reaction WF₃Cl₃(g) + e⁻ → WF₂Cl₃⁺(g) + F⁻(g) + e⁻ by r2SCAN-D4//ωB97X-D3(BJ) (remark: not checked against measurements) → thermodynamic threshold (T = 0 K) 9.54 eV
dissociative ionization of gas-phase SnH₂Cl₂ by electron impact to give SnHCl₂⁺ + H + 2e⁻ by r2SCAN-D4//ωB97X-D3(BJ) (remark: not checked against measurements) → thermodynamic threshold (T = 0 K) 11.21 eV
the gas-phase dissociative ionization e⁻ + RhF(CO)3 → Rh(CO)3⁺ + F + 2 e⁻ by ωB97M-V//ωB97X-D3(BJ) (remark: not checked against measurements) → thermodynamic threshold (T = 0 K) 11.60 eV
dissociative (e,2e) reaction of gas-phase CH₂F₂ leading to neutral CH₂F and the F⁺ ion by ωB97M-V//ωB97X-D3(BJ) → thermodynamic threshold (T = 0 K) 22.53 eV
the gas-phase dissociative ionization e⁻ + Hacac → CH3CCHC(O)CH3⁺ + OH + 2 e⁻, parent molecule: acetylacetone (enol) by r2SCAN-D4//ωB97X-D3(BJ) → thermodynamic threshold (T = 0 K) 12.44 eV
gas-phase ion-pair formation e⁻ + Ir(thd) → Ir⁻ + thd⁺ (rearranged) + e⁻, thd: 2,2,6,6-tetramethyl-3,5-heptanedionato by r2SCAN-D4//ωB97X-D3(BJ) (remark: not checked against measurements) → thermodynamic threshold (T = 0 K) 8.01 eV
the gas-phase dissociative electron attachment e⁻ + HfBr(NMe2)2 → Hf(NMe2)2⁻ + Br by PBE0-D3(BJ)//ωB97X-D3(BJ) (remark: not checked against measurements) → thermodynamic threshold (T = 0 K) 4.57 eV
electron-induced dipolar dissociation (DD) of an isolated ReBr molecule into Re⁺ and Br⁻ by PBE0-D3(BJ)//ωB97X-D3(BJ) (remark: not checked against measurements; a ground state's spin is unsure) → thermodynamic threshold (T = 0 K) 7.13 eV